Q: What does r2SCAN+rVV10//rev-vdW-DF2 give for the reaction chd* → cyclo[CH2CHCHCHCHCH]* + H* on Ru(0001) precovered with 1.9 (EtCp) per nm² (1.59 nm² cell, chd: 1,3-cyclohexadiene) (remark: the same calculation in rev-vdW-DF2 missed its lab check on clean surfaces' barriers; any barrier to entering the layer is left out)?
A: The Ea,app (from the gas-phase reactant) is -2.20 eV.

Task: estimate the optB88-vdW//rev-vdW-DF2 result for MoO2Br2(ads) → MoOBr2(ads) + O(ads) on Mo(110) at a NH precoverage of 7.1 nm⁻² (A = 1.12 nm²) (remark: the same calculation in rev-vdW-DF2 missed its lab check on clean surfaces' barriers; the layer has a lower arrangement that the search missed; the layer rearranges into a higher form than its reference, and a lower one may exist; the search may have missed a lower arrangement of the layer).
Answer: Ea,app (from the gas-phase reactant) -4.30 eV and coverage-induced shift of the transition-state energy from its clean-surface value, both relative to the gas phase 0.72 eV